Ni substituting for Si at the Σ11 (113)[1-10] symmetric tilt grain boundary in fluorite CoSi2, 2.13 solute atoms per nm²; DFT-r2SCAN; shortest Ni-Si distance 2.15 Å; shortest Ni-Co distance 2.34 Å; expansion normal to the boundary, relative to the clean one -0.04 Å